DFT results

Al3GaIn3P7 (space group Cm), neutral vacant phosphorus site (site 3 of 7), relative to the pure elements, supercell of 42 atoms by hybrid DFT (HSE06) (remark: doubtful: it includes the strain energy of another functional's geometry) => formation energy 4.36 eV
GeO8Sc4(100) surface (space group C2/m), d_slab = 15.1 Å by vdW-DF3-opt2 (remark: doubtful: it includes the strain energy of another functional's geometry) => surface energy 1.39 J/m²
Co3Pd5 (space group P4/mmm) by HLE17 => density of states within about 0.4 eV of the Fermi level 0.605 states/eV per atom, spin polarisation near the Fermi level -63.23 %, largest spin moment on one atom 2.086 μB
BiO6Pb2Ru (space group P2_1/c) by SevenNet-l3i5 (machine-learned potential) (remark: not the ground state) => shear modulus (Hill average) 30.91 GPa, Young's modulus (Hill average) 85.35 GPa, Poisson's ratio (Hill average) 0.380, longitudinal speed of sound in a polycrystal 4.170 km/s, transverse speed of sound in a polycrystal 1.833 km/s, elastic Debye temperature 250.9 K
AgAsO4Zn(100) surface (space group I-4), d_slab = 5.0 Å by DFT (r2SCAN) => ionization potential 6.67 eV
Fe2GePY (space group I4mm), arsenic-for-phosphorus substitution, site fraction 1/5 by hybrid DFT (HSE06) => density of states within about 0.4 eV of the Fermi level 0.332 states/eV per atom
Al2MoO6 (space group P4_2/mnm) by hybrid DFT (HSE06) => calculated band gap 2.32 eV
NaBaIrH6 (space group F-43m), Mn substituting for Ir, 1 in 4 by vdW-DF-C09 => calculated widest gap near the Fermi level 1.813 eV